Within HISS, CuInTi₂ (space group P4/mmm, no. 123) (on the lattice of Ti2PdIn) (remark: doubtful) is found to have a net magnetic moment μ of 0.57 μB per atom.

FeGe₂ (space group I4/mcm, no. 140) (+0.8% biaxial strain in the (110) plane) was studied in PBEsol, where its net magnetic moment μ equals 0.36 μB per atom.

Within LDA, S₃SeV₂ (space group Pm, no. 6) is found to have a net magnetic moment μ of 0.22 μB per atom.

Within PBEsol+SOC, AuCuF₄ (space group C2/m, no. 12) is found to have a net magnetic moment μ of 0.00 μB per atom.

Within r2SCAN, Mn3Mo (space group Immm) (remark: doubtful) is found to have a net magnetic moment μ of 2.05 μB per atom.

Mn₆MoW₂ (space group Fmmm, no. 69) was studied in PBEsol (remark: doubtful: it relaxed to a cell whose proportions differ from the given one's by over 8%), where its net magnetic moment μ equals 0.77 μB per atom.

Within HSE06, MnRh₂Sn (space group I4/mmm, no. 139) is found to have a net magnetic moment μ of 0.00 μB per atom. Measurements on MnRh2Sn (Heusler, Fm-3m) find a saturation moment per atom of 0.775 μB (5 K).

Within AM05, B₂CrMn (space group Amm2, no. 38) (on the lattice of WCrB2) is found to have a net magnetic moment μ of 0.64 μB per atom.

Ru4NiAu (space group P4/mmm) was studied in r2SCAN (remark: doubtful), where its net magnetic moment μ equals 0.18 μB per atom.

Within PBEsol+SOC, Co₂V (space group Immm, no. 71) is found to have a net magnetic moment μ of 0.41 μB per atom.

Within PBEsol, η-Mn₃N₂ (-0.8% uniaxial strain along [001]) is found to have a net magnetic moment μ of 0.00 μB per atom.

MnRhSb (space group F-43m) was studied in PBEsol, where its net magnetic moment μ equals 1.07 μB per atom. In the lab, MnRhSb (F-43m) shows a saturation moment per atom of 1.21 μB (C1_b half-Heusler).

half-Heusler CoMnTe (-3% uniaxial strain along [111]) was studied in TPSS, where its net magnetic moment μ equals 1.33 μB per atom.

MnHfO3 (space group R-3) (on the lattice of MnPtO3) was studied in mBEEF, where its net magnetic moment μ equals 0.00 μB per atom.

Co₂Ru₃Ta (space group P6̄m2, no. 187) was studied in PBEsol+SOC, where its net magnetic moment μ equals 0.39 μB per atom.

Within r²SCAN+rVV10, C₂CdNiO₆ (space group R3̄, no. 148) (+2% biaxial strain in the (0001) plane) is found to have a net magnetic moment μ of 0.20 μB per atom.

Within PBEsol, L12-ordered NiPt₃ (remark: doubtful) is found to have a net magnetic moment μ of 0.25 μB per atom.

Within LDA, S₂V (space group R3m, no. 160) (-1.2% uniaxial strain along [1-100]) is found to have a net magnetic moment μ of 0.00 μB per atom.

CNiV (space group P6̄2m, no. 189) was studied in LDA, where its net magnetic moment μ equals 0.00 μB per atom.

Fe₂MnPd (space group Cmmm, no. 65) was studied in MS0 (remark: not the ground state), where its net magnetic moment μ equals 2.52 μB per atom.

Within vdW-DF-C09, F₆LiRu (space group P312, no. 149) (+2% biaxial strain in the (11-20) plane) is found to have a net magnetic moment μ of 0.38 μB per atom.

CoGaNi₂ (space group P4/mmm, no. 123) was studied in rVV10, where its net magnetic moment μ equals 0.48 μB per atom.

Ba₂CuNiO₄ (space group C2/m, no. 12) (-1% biaxial strain in the (001) plane) was studied in optB88-vdW, where its net magnetic moment μ equals 0.12 μB per atom.

Within HSE06, BiI₃Mn₃ (space group Pm, no. 6) (remark: not the ground state; doubtful: it relaxed to a cell whose proportions differ from the given one's by over 8%) is found to have a net magnetic moment μ of 2.14 μB per atom.